{"formula": "BaZnNF", "sg": "No. 129", "xc": "SevenNet-0 (machine-learned potential)", "G_VRH [GPa]": 18.88, "polycrystalline Young's modulus (Hill) [GPa]": 51.51, "elastic stiffness constant C11 [GPa]": 86.39, "elastic stiffness constant C12 [GPa]": 49.50, "elastic stiffness constant C13 [GPa]": 42.67, "elastic stiffness constant C33 [GPa]": 134.2}
{"formula": "ScInGaN₃", "sg": "No. 44", "xc": "PET-OMat-S (machine-learned potential)", "G_VRH [GPa]": 54.93, "polycrystalline Young's modulus (Hill) [GPa]": 145.4, "Poisson's ratio from the Hill-averaged bulk and shear moduli": 0.323, "polycrystalline P-wave velocity [km s⁻¹]": 6.286, "polycrystalline transverse sound velocity [km s⁻¹]": 3.212, "Debye characteristic temperature from elastic data [K]": 443.3}
{"formula": "In₂AlP₂As", "sg": "No. 156", "xc": "BLYP", "G_VRH [GPa]": 32.20, "polycrystalline Young's modulus (Hill) [GPa]": 80.19, "elastic stiffness constant C11 [GPa]": 99.99, "elastic stiffness constant C12 [GPa]": 30.84, "elastic stiffness constant C13 [GPa]": 24.82}
{"formula": "Al₂Ga₂SiO₈", "sg": "No. 12", "xc": "MACE-MPA-0 (machine-learned potential)", "G_VRH [GPa]": 97.38, "polycrystalline Young's modulus (Hill) [GPa]": 245.9, "Poisson's ratio from the Hill-averaged bulk and shear moduli": 0.263, "polycrystalline P-wave velocity [km s⁻¹]": 8.313, "polycrystalline transverse sound velocity [km s⁻¹]": 4.716, "Debye characteristic temperature from elastic data [K]": 719.9}
{"formula": "InGa2As3", "sg": "P3m1", "xc": "GFN1-xTB (tight binding)", "G_VRH [GPa]": 23.46, "polycrystalline Young's modulus (Hill) [GPa]": 62.18, "elastic stiffness constant C11 [GPa]": 92.30, "elastic stiffness constant C12 [GPa]": 42.07, "elastic stiffness constant C13 [GPa]": 39.37, "elastic stiffness constant C33 [GPa]": 107.3}
{"formula": "GeSi₄C₇", "sg": "No. 174", "xc": "PBE+D3(BJ)", "G_VRH [GPa]": 60.04, "polycrystalline Young's modulus (Hill) [GPa]": 151.1, "elastic stiffness constant C11 [GPa]": 563.2, "elastic stiffness constant C12 [GPa]": 196.9, "elastic stiffness constant C13 [GPa]": 3.07}
{"formula": "Cd₂Zn₂S₃Se", "sg": "No. 6", "xc": "PET-OMAD-S+D3(BJ) (machine-learned potential)", "G_VRH [GPa]": 21.54, "polycrystalline Young's modulus (Hill) [GPa]": 58.39}
{"formula": "In₄P₃As", "sg": "No. 8", "xc": "PET-OMat-S (machine-learned potential)", "G_VRH [GPa]": 29.57, "polycrystalline Young's modulus (Hill) [GPa]": 75.25, "Poisson's ratio from the Hill-averaged bulk and shear moduli": 0.273, "Vickers hardness HV from an empirical formula [GPa]": 4.465, "polycrystalline P-wave velocity [km s⁻¹]": 4.446, "polycrystalline transverse sound velocity [km s⁻¹]": 2.486}
{"formula": "Ru3PtNi8", "sg": "C2/m", "xc": "MACE-MPA-0 (machine-learned potential)", "G_VRH [GPa]": 95.61, "polycrystalline Young's modulus (Hill) [GPa]": 252.1}
{"formula": "TaAs", "sg": "I41md", "xc": "DFT (PBE)", "G_VRH [GPa]": 92.76, "polycrystalline Young's modulus (Hill) [GPa]": 236.7, "elastic stiffness constant C11 [GPa]": 285.1, "elastic stiffness constant C12 [GPa]": 153.4, "elastic stiffness constant C13 [GPa]": 121.2, "elastic stiffness constant C33 [GPa]": 237.8}
{"formula": "Cd₂InGa₃O₈", "sg": "No. 166", "xc": "MACE-MPA-0 (machine-learned potential)", "G_VRH [GPa]": 48.30, "polycrystalline Young's modulus (Hill) [GPa]": 129.8, "elastic stiffness constant C11 [GPa]": 213.3, "elastic stiffness constant C12 [GPa]": 98.88, "elastic stiffness constant C13 [GPa]": 91.15, "elastic stiffness constant C33 [GPa]": 262.3}
{"formula": "In₂GaAsSb₂", "sg": "No. 6", "xc": "PET-MAD-S 1.6 (machine-learned potential)", "G_VRH [GPa]": 24.10, "polycrystalline Young's modulus (Hill) [GPa]": 61.94, "Poisson's ratio from the Hill-averaged bulk and shear moduli": 0.285, "Vickers hardness HV from an empirical formula [GPa]": 3.639, "polycrystalline P-wave velocity [km s⁻¹]": 3.793, "polycrystalline transverse sound velocity [km s⁻¹]": 2.080}